Simulation summary

r2SCAN+rVV10 with HSE06 band edges gives cubic HoTl (100)/cubic IrAs$_{3}$ (100) (remark: this method failed a lab check: a barrier's change between two metals on one substrate; 4f levels left out) an electron Schottky barrier of 1.06 eV and a hole Schottky barrier of -0.34 eV.
r2SCAN+rVV10 with HSE06 band edges predicts that tetragonal YSi$_{2}$ (001)/tetragonal ZrO$_{2}$ (001) (remark: this method failed a lab check: a barrier's change between two metals on one substrate) has an electron Schottky barrier of 1.02 eV and a hole Schottky barrier of 4.67 eV.